Q: What does PBEsol give for Zr2Co2Li (space group #71)?
A: The reflectance at 589 nm is 53.07 %, the refractive index at 589 nm is 3.279, the extinction coefficient at 589 nm is 3.105, the refractive index at 193 nm is 0.758 and the extinction coefficient at 193 nm is 2.098.

Task: estimate the r2SCAN result for Zn3SbI3 (space group #6).
Answer: lattice constant a 7.208 Å, lattice constant b 4.405 Å, lattice constant c 7.549 Å, density 4.840 g/cm³, mean distance to the nearest neighbour 2.632 Å and β of the conventional cell 90.27 °

Q: What does HSE06 give for NaLiTlPO4 (space group #82)?
A: The computed band gap is 4.79 eV.

Q: What does PBEsol give for NbFeGa5 (space group #123)?
A: The reflectance at 589 nm is 50.65 %, the refractive index at 589 nm is 3.062, the extinction coefficient at 589 nm is 2.884, the refractive index at 193 nm is 1.226 and the extinction coefficient at 193 nm is 3.080.

Task: estimate the LDA result for Fe2WCSn (space group #123) (+1% biaxial strain parallel to (001)) (remark: doubtful).
Answer: magnetocrystalline anisotropy (positive for an easy axis) 0.065 meV/atom and magnetocrystalline anisotropy per volume (positive for an easy axis) 0.836 MJ/m³

Task: estimate the SCAN result for Cs2PbZn2S4 (space group C2/m).
Answer: hole mass (harmonic mean over directions) 1.193 m_e

Q: What does HSE06 give for Cu2ZnSi2 (space group #12)?
A: The volume is 14.9 Å³/atom.

Q: What does PBEsol give for Hf6C (space group P-31m)?
A: The volume is 19.6 Å³/atom.

Task: estimate the r²SCAN+rVV10 result for SnGe3Se3Te (space group Pm).
Answer: shortest distance from Sn to its first shell of neighbours 2.783 Å and longest distance from Sn to its first shell of neighbours 2.905 Å

Q: What does r²SCAN+D3(BJ) give for C10H7Bi3 (space group #2) (constrained to the C10H7Sb3 lattice) (remark: doubtful)?
A: The hole mass (harmonic mean over directions) is 0.651 m_e.

Q: What does SevenNet-l3i5+D3(BJ) (machine-learned potential) give for ordered Cd0.25Hg0.75S (space group #160) (-1.2% strain applied along the [11-20] axis)?
A: The energy relative to the unstrained cell is 0.406 meV/atom and the uniaxial stress, positive in tension is -0.418 GPa.

Q: What does OFR2 give for In2CaGe (space group #225)?
A: The formation energy is -0.11 eV/atom.

Q: What does LDA give for Eu2H3Cl (space group P-3m1)?
A: The computed band gap is 0.00 eV.

When BaTiO3 (tetragonal, P4mm) is measured, the smallest direct gap is 3.05 eV (single crystal, 298 K, from k^2 extrapolation, optical absorption edge).
Task: estimate the DD-RSH-CAM result for rhombohedral BaTiO3 (space group R3m).
Answer: computed smallest direct gap 5.456 eV

Task: estimate the SevenNet-l3i5 (machine-learned potential) result for InGaMgS4 (space group R3m) (remark: without LO-TO splitting).
Answer: highest zone-center phonon frequency 368 cm-1

Q: What does PBEsol give for CsHI2 (space group #140) (-1.5% strain applied along the [100] axis)?
A: The mean electron effective mass is 0.71 m_e.

Q: What does PET-MAD-S 1.6 (machine-learned potential) give for ordered Y3Ru2Zn0.5Cd0.5 (space group #123)?
A: The volume is 21.1 Å³/atom.

Q: What does r²SCAN+rVV10 give for ordered PbS0.75Se0.25 (space group #38)?
A: The lattice constant a is 8.619 Å, the lattice constant b is 4.171 Å, the lattice constant c is 11.82 Å, the density is 7.846 g/cm³ and the mean distance to the nearest neighbour is 2.718 Å.

Task: estimate the r2SCAN result for In2AlNSb2 (space group #22).
Answer: density of states within about 0.2 eV of the Fermi level 0.421 states/eV per atom

Task: estimate the r2SCAN result for Mg5Ag6Cd (space group #71).
Answer: density 6.737 g/cm³, mean distance to the nearest neighbour 2.843 Å, lattice constant a 4.679 Å, lattice constant b 6.662 Å, lattice constant c 13.94 Å and mean distance from the Cd site to its 14 nearest neighbours 3.070 Å

Task: estimate the rVV10 result for xenon dibromide (XeBr2) (space group #139) (remark: doubtful).
Answer: hole mass (harmonic mean over directions) 2.670 m_e

Task: estimate the HSE06+D3 result for B2Br3I3 (space group Pm) (at 8 GPa).
Answer: computed band gap 2.86 eV

Q: What does PET-OMAD-S+D3(BJ) (machine-learned potential) give for Cd3Hg2Se4Te (space group R3m)?
A: The elastic constant C44 is 10.69 GPa, the Poisson's ratio (Hill average) is 0.391, the longitudinal speed of sound in a polycrystal is 3.179 km/s, the transverse speed of sound in a polycrystal is 1.343 km/s and the elastic Debye temperature is 147.9 K.

Task: estimate the r2SCAN result for TaCu (space group #221).
Answer: volume 14.9 Å³/atom

Task: estimate the TASK result for NaHoO2 (space group R-3m).
Answer: largest spin moment on one atom 3.863 μB

Task: estimate the optB88-vdW result for Ca2Ru2Zn (space group #71).
Answer: computed band gap 0.00 eV

Q: What does HSE12s give for Ti3Pd4 (space group #139)?
A: The density of states within about 0.2 eV of the Fermi level is 0.620 states/eV per atom.

Q: What does EV93 give for ZrHfCu (space group #123)?
A: The density of states within about 0.2 eV of the Fermi level is 0.542 states/eV per atom.

Task: estimate the PBEsol result for BaGeBr6 (space group #225).
Answer: lowest optical phonon at the zone centre (negative if imaginary) -31.89 cm⁻¹ and birefringence (extraordinary less ordinary index) 0.000

Q: What does MVS give for CClN (space group #160)?
A: The mean electron effective mass is 1.12 m_e.

Q: What does HSE06 give for PbTi2SnO6 (space group #225) (at 4 GPa)?
A: The computed smallest direct gap is 2.242 eV.

Task: estimate the LDA result for InZrSc5Sn (space group #38).
Answer: density of states within about 0.2 eV of the Fermi level 1.711 states/eV per atom